Calculated properties

Q: What does binary-encounter-Bethe (BEB) theory on G0W0 levels//ωB97X-D3(BJ) give for gaseous TeCl(NHtBu) (name: (tert-butylamido)chlorotellurium) (remark: this method missed its lab check)?
A: The maximum total EI cross section is 23.1 Å².

Task: estimate the binary-encounter-Bethe (BEB) theory on G0W0 levels//ωB97X-D3(BJ) result for gaseous BMe(NH3) (name: ammine(methyl)boron) (remark: this method missed its lab check).
Answer: maximum total EI cross section 9.99 Å²

Q: What does binary-encounter-Bethe (BEB) theory on G0W0 levels//ωB97X-D3(BJ) give for gaseous AlH3(thf) (name: trihydrido(tetrahydrofuran)aluminium) (remark: this method missed its lab check)?
A: The maximum total EI cross section is 16.4 Å².

Q: What does binary-encounter-Bethe (BEB) theory on Hartree-Fock orbitals with an ωB97M-V threshold give for gaseous HBr (name: hydrogen bromide) (remark: this method missed its lab check)?
A: The maximum total EI cross section is 4.60 Å².

Q: What does binary-encounter-Bethe (BEB) theory on Hartree-Fock orbitals with an ωB97M-V threshold give for gaseous SiMe3(OEt) (name: ethoxytrimethylsilane) (remark: this method missed its lab check)?
A: The maximum total EI cross section is 18.4 Å².

Task: estimate the binary-encounter-Bethe (BEB) theory on G0W0 levels//ωB97X-D3(BJ) result for gaseous WOCl4(OMe2) (name: tetrachloro(dimethyl ether)oxotungsten) (remark: not checked against measurements).
Answer: maximum total EI cross section 27.5 Å² and electron kinetic energy at the ionisation cross-section peak (E_peak) 74 eV

Task: estimate the binary-encounter-Bethe (BEB) theory on G0W0 levels//ωB97X-D3(BJ) result for gaseous HOF (name: hypofluorous acid) (remark: this method missed its lab check).
Answer: maximum total EI cross section 3.31 Å²

Task: estimate the binary-encounter-Bethe (BEB) theory on G0W0 levels//ωB97X-D3(BJ) result for gaseous AlCl2(NEtMe) (name: dichloro(ethylmethylamido)aluminium) (remark: this method missed its lab check).
Answer: maximum total EI cross section 20.5 Å²

Task: estimate the binary-encounter-Bethe (BEB) theory on Hartree-Fock orbitals with an ωB97M-V threshold result for gaseous SnCl(NH2) (name: amidochlorotin) (remark: this method missed its lab check).
Answer: maximum total EI cross section 9.83 Å²

Q: What does binary-encounter-Bethe (BEB) theory on G0W0 levels//ωB97X-D3(BJ) give for gaseous BMe (name: methylboron) (remark: this method missed its lab check)?
A: The maximum total EI cross section is 5.44 Å².

Task: estimate the binary-encounter-Bethe (BEB) theory on Hartree-Fock orbitals with an ωB97M-V threshold result for gaseous In(iPr-fmd)2 (name: bis(N,N'-diisopropylformamidinato)indium) (remark: this method missed its lab check).
Answer: maximum total EI cross section 47.2 Å²

Q: What does binary-encounter-Bethe (BEB) theory on G0W0 levels//ωB97X-D3(BJ) give for gaseous GaCp3 (name: tris(cyclopentadienyl)gallium) (remark: this method missed its lab check)?
A: The maximum total EI cross section is 40.4 Å².

Task: estimate the binary-encounter-Bethe (BEB) theory on Hartree-Fock orbitals with an ωB97M-V threshold result for gaseous Zr(OMe)4(SMe2) (name: (dimethyl sulfide)tetramethoxozirconium) (remark: not checked against measurements).
Answer: maximum total EI cross section 30.3 Å² and electron kinetic energy at the ionisation cross-section peak (E_peak) 81 eV

Q: What does binary-encounter-Bethe (BEB) theory on Hartree-Fock orbitals with an ωB97M-V threshold give for gaseous GaCl3(NHMe2) (name: trichloro(dimethylamine)gallium) (remark: this method missed its lab check)?
A: The maximum total EI cross section is 19.0 Å².

Q: What does binary-encounter-Bethe (BEB) theory on G0W0 levels//ωB97X-D3(BJ) give for gaseous PN (name: phosphorus mononitride) (remark: this method missed its lab check)?
A: The maximum total EI cross section is 4.99 Å².

Task: estimate the binary-encounter-Bethe (BEB) theory on G0W0 levels//ωB97X-D3(BJ) result for gaseous SnBr (name: tin monobromide) (remark: this method missed its lab check).
Answer: maximum total EI cross section 9.69 Å²